DFT results

DFT (r2SCAN) gives Sc2Pt10SiGe (space group I4/mmm) a formation energy per atom of -0.95 eV/atom. HLE17 gives NaRaIrH₆ (1 1 0) (space group #216) (8.4 Å thick) (remark: doubtful: the cells may differ in a second way, such as a distortion that only some of them made, so their differences needn't come from the stated change) a valence band maximum below the vacuum level of 5.80 eV. DFT (r2SCAN) gives Sb substituting for Ge (next to 2 Ge and 2 Sn) in Sn3Ge5 (space group P-4m2) (1 in 20) a N(E) within ~0.4 eV of E_F of 0.130 states/eV per atom. hybrid DFT (HSE06) gives a cobalt-for-tungsten substitution in strontium tungstate (SrWO₄) (space group #15) (substituted fraction x = 1/4) an a of 5.406 Å, a lattice constant c of 12.07 Å, an average distance from the dopant site to its 4 nearest neighbors of 1.661 Å and a relative variation of the volume per atom of -0.878 %. AM05 predicts that KHI₂ (space group #140) has an elastic tensor component C33 of 10.74 GPa, an elastic tensor component C44 of 2.58 GPa, a VRH Poisson's ratio of 0.276, a polycrystalline longitudinal sound velocity of 1.983 km/s, a transverse wave speed c_T in a polycrystalline solid of 1.102 km/s and a θ_D^el of 110.2 K. DFT (r2SCAN) gives Y₃NiTe (space group #11) a formation energy per atom of -0.80 eV/atom. DFT (r2SCAN) gives a zirconium-for-tantalum substitution in TaMo₆ (space group #148) (substituted fraction x = 1/5) an a of 11.86 Å, a lattice constant c of 2.761 Å, an average distance from the dopant site to its 8 nearest neighbors of 2.790 Å and a relative variation of the volume per atom of 0.505 %. DFT-PBEsol gives Mg4CdHgSe6 (space group P1) a mean atomic volume of 26.9 Å³ per atom.